Calculated properties

[DFT-r2SCAN] orthorhombic TaSiCSn (Pmn21, no. 31) (remark: doubtful: it includes the strain energy of another functional's geometry): formation energy = 0.28 eV per atom
[PET-OMat-S (machine-learned potential)] tetragonal Ga4Pd4ZrSr (P4mm, no. 99), biaxial ε∥ = -3%, (001) plane: energy relative to the unstrained cell = 2.979 meV/atom, mean in-plane stress, positive in tension = -0.993 GPa